Computed values

When YAG (Al<sub>5</sub>O<sub>12</sub>Y<sub>3</sub>) is calculated with HSE06, the calculated energy gap is 6.25 eV. When it is measured, the band gap is 6.6 eV (garnet). When C2H2Cl2N2PbS2 (P212121) is calculated with r2SCAN+rVV10, the 11 component of the elastic stiffness tensor in Voigt notation is 30.2 GPa, the 12 component of the elastic stiffness tensor in Voigt notation is 13.8 GPa, the 13 component of the elastic stiffness tensor in Voigt notation is 14.0 GPa, the 22 component of the elastic stiffness tensor in Voigt notation is 41.5 GPa, the 23 component of the elastic stiffness tensor in Voigt notation is 8.4 GPa and the 33 component of the elastic stiffness tensor in Voigt notation is 30.4 GPa.